Computed values

r2SCAN with HSE06 band edges predicts that Ni on Nb's site in NbO(AsO4) in P4/n (remark: further charges may be stable) has a unpaired electrons (charge +2) of 1, a unpaired electrons (charge +1) of 2, a unpaired electrons (charge 0) of 1, a unpaired electrons (charge -1) of 4 and a unpaired electrons (charge -3) of 2.
r2SCAN+rVV10 with HSE06 band edges gives Te vacancy in AgInTe2 in I-42d a unpaired electrons (charge +2) of 0.00, a unpaired electrons (charge 0) of 0.00, a unpaired electrons (charge -1) of 1 and a unpaired electrons (charge -2) of 0.00.
r2SCAN with HSE06 band edges predicts that the V_Se defect in Cu2CdSiSeS3 in Cm has a unpaired electrons (charge +2) of 0.00, a unpaired electrons (charge 0) of 0.00 and a unpaired electrons (charge -1) of 1.
r2SCAN with HSE06 band edges predicts that the B_C defect in LiCa2C3H in P4/mbm (2d site at (0, 0.5, 0)) (remark: further charges may be stable) has a unpaired electrons (charge 0) of 1 and a unpaired electrons (charge -1) of 0.00.
r2SCAN with HSE06 band edges gives the Ga_Sn defect in Ba3Sn2 in P4_32_12 a unpaired electrons (charge +1) of 2, a unpaired electrons (charge 0) of 1 and a unpaired electrons (charge -1) of 0.00.
r2SCAN+rVV10 with HSE06 band edges predicts that the Mo_S defect in 2H-MoS2 in P6_3/mmc (remark: The perfect crystal gains by a distortion that a defect or a carrier set off in another calculation, so it is probably unstable at 0 K, and these numbers are for the undistorted form) has a unpaired electrons (charge +1) of 1 and a unpaired electrons (charge 0) of 2.
r2SCAN with HSE06 band edges gives the K_Ge defect in zinc-blende Ge0.5Si0.5 a unpaired electrons (charge +1) of 0.00, a unpaired electrons (charge 0) of 1, a unpaired electrons (charge -1) of 0.00 and a unpaired electrons (charge -2) of 1.
r2SCAN with HSE06 band edges gives the Al_Ti defect in bronze-phase TiO2 (lattice site 4i, frac. coords [0.19, 0, 0.78]) (remark: further charges may be stable) a unpaired electrons (charge 0) of 1 and a unpaired electrons (charge -1) of 0.00.